rearranged form of fluorinated hexagonal La2O3(0001), with F, after adsorbing 6.7 HF per nm², cell area 1.20 nm² by r²SCAN+rVV10 (remark: a rebuilt layer, which a real surface needn't reach; from a provisional projection) → mean ICOHP per F–La bond, added F with 2 La neighbours -3.26 eV, average F–La ICOBI of added F atoms coordinated to 2 La 0.38